Simulation summary

Compound; Symmetry; measured; Method; Remark; Calculated E_g [eV]
trigonal MnLi2Br6; P-31m; -; HSE06; -; 1.21
monoclinic C12H8CdI2N2; C2/c; -; HSE06; -; 3.04
monoclinic Cr2NdCsO8; P2/c; -; HSE06; 4f levels left out; 4.39
Na2TbTmSe4; P2/m; -; HSE06; 4f levels left out; 2.62
orthorhombic Nb2TaCaO8; Cmmm; -; HSE06; -; 0.68
monoclinic CuMgSe2O6; C2/m; -; HSE06; -; 3.82
orthorhombic RuLa2Si; Amm2; -; HSE06; -; 0.00
K2CrO4; Pnma; -; HSE06; -; 4.52
monoclinic AgSbS2; P2/c; AgSbS2 (phase not stated): band gap = 1.72 eV; r2SCAN; -; 0.88
monoclinic Nb2Rb3AsSe11; Cc; -; HSE06; -; 1.95
Cd(SH)Cl; Pmn21; -; HSE06; -; 2.91
tetragonal Ga5IrCa; P4/mmm; -; r2SCAN; -; 0.00
trigonal RuRb3O5; P3121; -; HSE06; -; 1.68
MgSb2F12; P-1; -; HSE06; -; 7.05
CsNa2Cu2Cl6; P-1; -; HSE06; -; 0.41
rhombohedral UCm6O12; R-3; -; HSE06; -; 2.61
monoclinic C8HN4O2Rb; P21/c; -; HSE06; -; 2.21
tetragonal AuCuLaSi2; I-4m2; -; r2SCAN; -; 0.00
hexagonal Rh3Sc3Ge2As; P-62m; -; r2SCAN; -; 0.00
Ba3Rh2Sn3; Cmcm; -; HSE06; -; 0.00
HoErO2(CN2); P3m1; -; HSE06; 4f levels left out; 5.22
monoclinic BiPbBS4; P21; -; HSE06; -; 2.60
monoclinic UK3Cl7; Cm; -; HSE06; -; 3.23
K3Sb; P63/mmc; band gap = 1.1 eV (α); HSE06; -; 0.98
monoclinic Ag2SeF6; C2/m; -; r2SCAN; -; 2.74
trigonal K2SnAs2O8; P-3; -; HSE06; -; 5.03
rhombohedral Pu3CaK4O8; R-3m; -; r2SCAN+U; -; 0.00
cubic NpRa6O8; Fm-3m; -; r2SCAN+U; -; 1.24
monoclinic BiAu2Ag2; C2/m; -; r2SCAN; -; 0.00
monoclinic Ga4Ti3Hf2; P21/c; -; r2SCAN; -; 0.00
tetragonal Y2VO8As; I-4m2; -; GW (G₀W₀@r2SCAN); -; 6.01
orthorhombic Rh5NiHf2; Pbam; -; r2SCAN; -; 0.00